DFT results

Q: What does r2SCAN meta-GGA give for the (131) surface of In$_{2}$Na$_{2}$Te$_{3}$ [C2/m, no. 12]?
A: The surface energy γ is 0.28 J/m².

Q: What does r2SCAN meta-GGA give for the (116) surface of LiOs$_{4}$Ta$_{3}$ [I4/mmm, no. 139]?
A: The surface energy γ is 3.25 J/m².

Task: estimate the r2SCAN meta-GGA result for the (101) surface of Lu2Si2O7 [P43212].
Answer: surface energy γ 1.40 J/m²

Task: estimate the r2SCAN meta-GGA result for the (21$\bar{3}$1) surface of Al$_{3}$La$_{3}$Ni$_{2}$Pt [P$\bar{6}$2m, no. 189] (nonmagnetic calculation).
Answer: surface energy γ 1.18 J/m²

Q: What does GGA-PBEsol give for the (001) surface of CoLaSi [P4/nmm, no. 129]?
A: The surface energy γ is 0.45 J/m².

Q: What does r2SCAN meta-GGA give for the (121) surface of Bi$_{2}$MgS$_{4}$ [Pnma, no. 62]?
A: The surface energy γ is 0.39 J/m².

Q: What does r2SCAN+D4 give for the (201) surface of BrSbSe [P2$_{1}$/m, no. 11]?
A: The surface energy γ is 0.18 J/m².

Task: estimate the r2SCAN meta-GGA result for the (001) surface of CuLaOTe [P4/nmm, no. 129].
Answer: surface energy γ 0.67 J/m²

Task: estimate the r2SCAN meta-GGA result for the (001) surface of B$_{2}$BaIr$_{2}$ [I4/mmm, no. 139] (alternative slab cut).
Answer: surface energy γ 1.13 J/m²

Task: estimate the r2SCAN meta-GGA result for the (110) surface of Nb$_{10}$O$_{23}$ [C2/m, no. 12].
Answer: surface energy γ 0.89 J/m²

Q: What does r2SCAN meta-GGA give for the (010) surface of Zn6PtO8 [Pnnm]?
A: The surface energy γ is 1.02 J/m².

Q: What does r2SCAN+U give for the (1$\bar{1}$0) surface of KMn$_{8}$O$_{16}$ [P1, no. 1]?
A: The surface energy γ is 0.85 J/m².

Q: What does r2SCAN+rVV10 give for the (201) surface of CoS$_{2}$ [P4$_{2}$/nmc, no. 137] (remark: perhaps lowered by a distortion)?
A: The surface energy γ is 0.02 J/m².

Q: What does r2SCAN meta-GGA give for the (010) surface of Ni$_{13}$V$_{3}$Zn$_{2}$ [Cmmm, no. 65]?
A: The surface energy γ is 1.76 J/m².

Task: estimate the r2SCAN meta-GGA result for the (201) surface of Pt6Cu3H [Pmmn].
Answer: surface energy γ 1.43 J/m²

Task: estimate the r2SCAN meta-GGA result for the (20$\bar{1}$) surface of Mg$_{2}$RuSi$_{2}$ [C2/m, no. 12].
Answer: surface energy γ 0.97 J/m²